| Crystal | System | Functional | Remark | Relative variation of the area per atom [%] |
|---|---|---|---|---|
| Y2BNBr2 | P substituting for N in a sheet, 1 in 4 | PBE | doubtful | -1.484 |